Simulation summary

Q: What does DFT (PBEsol) give for RhCu4Al5 in P4/m (remark: without LO-TO splitting)?
A: The maximum zone-center phonon frequency (no LO-TO splitting) is 370 cm^-1.

Task: estimate the DFT (r2SCAN) result for LuCuIn₃ in I4mm.
Answer: bulk resistivity × MFP, c direction 49.58 10⁻¹⁶ Ω m²

Q: What does optB88-vdW give for La₂Zn₂Sn in Immm?
A: The average DOS within approximately ±0.2 eV of the Fermi level is 1.076 states/eV per atom.

Task: estimate the SOGGA result for MoRu₂ in C2/c (lattice fixed to that of MoNi₂).
Answer: theoretical bandgap energy 0.00 eV

Task: estimate the PET-MAD-S 1.6+D3(BJ) (machine-learned potential) result for AgAuIn2Te4 in Fmm2.
Answer: average volume per atom 32.8 Å3/atom

Q: What does vdW-DF-cx give for ZrMoSe₃Te in P3m1?
A: The average volume per atom is 23.4 Å3/atom.

Task: estimate the optB88-vdW result for InCu3O2 in P2.
Answer: theoretical bandgap energy 0.00 eV

Q: What does PBE0-1/3 give for MgGa₂O₄ in Cmcm?
A: The B0 is 211 GPa.
Experimentally, MgGa2O4 (spinel, Fd-3m) has a bulk modulus of 192 GPa (single crystal, 298 K, derived from measured elastic stiffnesses).

Task: estimate the DFT (PBEsol) result for TiIrBi in F-43m (external pressure of 2 GPa).
Answer: average volume per atom 19.9 Å3/atom

Q: What does hybrid DFT (HSE06) give for ScAgZnAl in F-43m (+1% biaxial strain in the (001) plane)?
A: The Fermi velocity averaged over the Fermi surface is 9.039 10⁵ m/s, the strain energy is 0.899 meV atom⁻¹ and the half-trace of the in-plane stress tensor (compression negative) is 0.563 GPa.

Q: What does AM05 give for BaZn in P4/mmm (lattice fixed to that of BaMg)?
A: The theoretical bandgap energy is 0.00 eV.

Task: estimate the DFT (r2SCAN) result for SrPdRuGe2 in I-4m2.
Answer: average volume per atom 19.4 Å3/atom